Simulation summary

When a Ga atom (neighbours O at 1.80, 1.81, 1.85 and 1.91 Å; nearest metal Ga at 2.85 Å; 2.44 Å from the defect) at interstitial H (charge +1; as a hydroxyl; nearest metals Ga at 2.4 Å, Ga at 2.5 Å, Ga at 2.5 Å, Zn at 2.6 Å and In at 3.1 Å) in a-In–Ga–Zn–O with cation ratio In:Ga:Zn = 1:3:2 is calculated with r²SCAN ΔSCF (remark: not checked against measurements; a learned potential made the glass; without the cell's charged background, about 0.2 eV higher per unit of positive charge), the Ga 2p chemical shift in binding energy, referenced to the average of all Ga sites in the defect-free film is 0.33 eV.
We ran rev-vdW-DF2 on the decomposition of surface-bound SiH2Cl2 to surface-bound SiH2Cl and Cl on Si-terminated Mo3Si(110) bearing an Cl precoverage of 8.9 per nm² (1.35 nm² of surface per periodic cell) (remark: the layer rearranges into a higher form than its reference, and a lower one may exist; DFT didn't follow the whole path) and found that its dTS(Cl-Si), breaking bond is 2.53 angstrom, its modulus of the imaginary harmonic frequency of the transition structure on a rigid slab is 175 cm^-1, its net adsorbate charge at the transition state from Bader analysis is -0.34 e and its E_ZPE(TS) − E_ZPE(IS) is -0.02 eV.
When Mo(CO)6 adsorbed on bare Si0.5Ge0.5(100), with buckled dimers (p(2×2)) (coverage 0.82 per nm², intact) is calculated with rev-vdW-DF2//r²SCAN+rVV10 (remark: the same calculation in r2SCAN+rVV10 missed its lab check; one random arrangement of the alloy; at best metastable, as a reacted form is lower in r2SCAN+rVV10), the adsorption energy, defined as E(adsorbate/surface) − E(surface) − E(free adsorbate) is -0.43 eV.
When an O atom (bonded to 4 In; 2.74 Å from the defect) at an O vacancy (charge 0; the missing O was bonded to 4 In; nearest metals In at 1.9 Å, In at 2.0 Å, In at 2.4 Å, In at 2.5 Å and In at 3.6 Å) in a-In2O3 is calculated with LAK on r²SCAN geometries (remark: such values missed their lab check; a learned potential made the glass; it may ionize in a larger cell; the sign means little, as η is near 1), the ¹⁷O quadrupolar coupling constant C_Q is -1.75 MHz.
When the Pd_{Al} defect in AlN (aluminium nitride) (M_tot = 2 μ_B at q = +1, M_tot = 3 μ_B at q = 0) is calculated with HISS (remark: such barriers missed their lab check, and real ones can be far lower), the classical hole trapping barrier from configuration-coordinate potential energy curves, defect charge 0 before capture is 0.21 eV and the Marcus barrier for hole capture in charge state 0 is 0.15 eV.
We ran rev-vdW-DF2 on the band of the bend of OH bonded to Si (mixed with the Si-O stretch of OH bonded to Si; the 4th highest in wavenumber of 4 such; one mode per cell) at the reacting site after the step O-H* + Hf(NMe2)4 → O-Hf(NMe2)3* + HNMe2 on 4H-SiC(0001) with 1 ML of OH atop the surface Si atoms (cell covering 1.0 square nanometres) (remark: not checked against measurements; an idealized termination; the product may have lower forms) and found that its IR intensity per cell with the field normal to the surface is 2.2 km/mol.
We ran LDA on r²SCAN+rVV10 geometries on ferroelectric t-PbZr0.5Ti0.5O3(001) (P4mm) between (001)-oriented copper plates with no voltage across them (16 cation planes thick, ending in (Zr,Ti)O2 below and PbO above, ordered alloy, fcc Cu strained to fit the film, single domain) (remark: not checked against measurements; an interface reacted; a band edge may be pinned at the Fermi level; such voltages were far off in lab checks, mostly with the wrong sign) and found that its built-in voltage Vbi (top minus bottom electron barrier, D = 0) is 0.11 V.
When the reaction F(g) → F(surface) on initially bare W(100), after adsorbing 10.0 F per nm² (0.80 nm² cell) is calculated with RPBE//r²SCAN+rVV10 (remark: r2SCAN+rVV10 missed its lab check; r2SCAN+rVV10's magnetism here may be an artefact), the integral reaction energy at this coverage, averaged from zero coverage is -5.25 eV.
When the Ba_{Hf}–Zr_{Hf} complex in baddeleyite-type hafnium(IV) oxide (charge -1, spin 1/2, about C1 symmetry, nucleus: O with 3 Hf at 2.05 to 2.12 Å, 2.66 Å from the atom with the most spin) is calculated with r²SCAN on HSE06 geometries (remark: this charge is never the stable one), the ¹⁷O NQCC is -0.54 MHz and the spin density integrated over the atom's Voronoi cell is 0.028 electrons.
When an N vacancy plus O close to the interface between Si3N4 and a polar face of Al0.25Ga0.75N (1.4 Å inside the a-Si3N4 layer, measured from interface 2 with the N-face (000-1) of Al0.25Ga0.75N) is calculated with HSE06 (remark: one site in one model), the total spin magnetization in charge state 0 is 1 μB, the shortest bond distance from the O atom, to a neighbouring Si, charge state 0 is 1.620 angstrom, the q_IAO(O), charge state 0 is -0.87 e and the largest local magnetic moment by Hirshfeld analysis, on Si, charge state 0 is 0.51 μB.
We ran binary-encounter-Bethe (BEB) theory on G0W0 levels//ωB97X-D3(BJ) on gaseous WF5(OEt) (name: ethoxopentafluorotungsten) (remark: not checked against measurements) and found that its 15 eV total electron ionisation (EI) cross-section is 0.317 Å², its 20 eV total electron ionisation (EI) cross-section is 2.96 Å², its 30 eV total electron ionisation (EI) cross-section is 8.23 Å², its 50 eV total electron ionisation (EI) cross-section is 13.7 Å², its 70 eV total electron ionisation (EI) cross-section is 15.8 Å² and its 100 eV total electron ionisation (EI) cross-section is 16.6 Å².
When an In atom (neighbours O at 2.03, 2.07, 2.12, 2.15 and 2.16 Å; nearest metal In at 3.14 Å; 4.92 Å from the defect) at an O vacancy with one H 3.2 Å away (charge 0; as H on metal; the missing O was bonded to 2 Ga and 1 Zn; the metals nearest to the vacant site are Ga at 1.8 Å, In at 1.9 Å, Zn at 1.9 Å, Ga at 3.2 Å and Ga at 3.3 Å) in a-In–Ga–Zn–O with cation ratio In:Ga:Zn = 2:1:1 is calculated with HSE06 on r²SCAN geometries (remark: not checked against measurements; a learned potential made the glass; this method's Ga and In couplings were 30 to 70% too small in two measured radicals; the isotropic part lacks core polarization; this form is never the stable one in HSE06), the a_iso(¹¹⁵In) is 83.0 MHz, the ¹¹⁵In hyperfine interaction along the principal axis of weakest coupling is 81.0 MHz, the principal value of A(¹¹⁵In) with the second-largest magnitude is 81.0 MHz and the ¹¹⁵In HFCC (largest-magnitude principal component) is 87.0 MHz.
We ran HSE06 on O vacancy in amorphous In–Ga–Zn–O with a cation ratio In:Ga:Zn of 3:1:1 (sample #7, 168 atoms) (remark: a learned potential made the glass; not checked against measurements; the highest saddle's energy is only estimated; corrected for the glass's own relaxation) and found that its migration energy for long-range transport measured from the global-minimum site, charge state +2 is 1.14 eV.
We ran r²SCAN+rVV10 on the etch step COF2(g) → COF (on 1 O and 1 Zr) + F (on 2 Zr), with the surface's Zr-O and Zr-O formed, and Zr-O parted (COF2 breaking its C-F bond) on bare m-ZrO2(001) surface (simulation cell with a 1.07 nm² cross-section parallel to the surface) (remark: not checked against measurements; the surface is metastable, as it has a lower form) and found that its binding energy of the reactant on the surface before reaction (negative if bound) is -0.71 eV and its energy of the product relative to the separated reactants is -3.76 eV.
When GaEt3 adsorbed on fluorinated rutile SnO2(110), with 4.7 terminal F and 4.7 bridging F per nm² (associative (non-dissociative) adsorption at 0.78 nm⁻²) is calculated with r²SCAN+rVV10 (remark: not checked against measurements; the gap nearly closes, so it's sensitive to the cell and method; depends on the slab's thickness; at best metastable, as a reacted form is lower in r2SCAN+rVV10), the adsorption energy, defined as E(adsorbate/surface) − E(surface) − E(free adsorbate) is -1.60 eV.
When the gas-phase ligand exchange TiF4 + BBr3 → TiBrF3 + BBr2F is calculated with transition-state theory with Eckart tunneling on ωB97M-V//ωB97X-D3(BJ) (remark: not checked against measurements), the high-pressure-limit log₁₀(reaction efficiency per collision) at 100 °C is -6.5, the high-pressure-limit log₁₀(reaction efficiency per collision) at 200 °C is -6.0, the high-pressure-limit log₁₀(reaction efficiency per collision) at 300 °C is -5.7 and the high-pressure-limit log₁₀(reaction efficiency per collision) at 400 °C is -5.5.